## beta-MoB (Cmcm)
DFT (r2SCAN) results
DOS near E_F (about ±0.2 eV): 0.425 states/eV per atom
Fermi-surface average of v_F: 6.097 10⁵ m/s
melting temperature: 2672 K
experiment: melting point 2550 °C (β)

## orthorhombic Ag₃In₃SnSb (Pmm2), uniaxially strained by -1.2% along [010]
DFT (PBEsol) results
DOS near E_F (about ±0.2 eV): 0.366 states/eV per atom
tension-positive uniaxial stress: -0.859 GPa